Calculated properties

Crystal; System; Functional; Remark; Thermodynamic charge-state transition energy (+1/0) from the valence band top of Si0.25Ge0.75 [eV]
Ge•(Si₂Ge) dangling bond near the relaxed Si0.25Ge0.75(001)/SiO2 boundary; 0.9 Å into the Si0.25Ge0.75 from interface 1; TASK; "one site in one model; one charge is only metastable; the same calculation in HSE06 failed its lab check on Si and SiC"; -0.68